First-principles data

[PET-OMat-S (machine-learned potential)] rhombohedral MgMnCo₂ (R3̄m): Debye temperature from elastic wave velocities = 417.1 K